Calculated properties

With HSE06, we obtain for nitrogen on the oxygen site near the interface of a-Al2O3 on a-InGa3Zn2O8 (2.5 Å deep in the a-InGa3Zn2O8 layer measured from interface 1, bonded to 2 Ga and 2 Zn) (remark: one site in one model; a metastable level; the glass itself may hold the carrier; includes a wider rearrangement of the stack; not converged with the cell's size; an unsure charge correction; this method missed its lab check; includes rebonding) a vertical CTL (+2 → +3) referenced to the VBM of a-InGa3Zn2O8 of 0.33 eV, a lattice relaxation energy following the vertical +2 → +3 transition of 1.65 eV and a configuration coordinate displacement ΔQ for the +3/+2 transition of 14.5 amu^½ Å.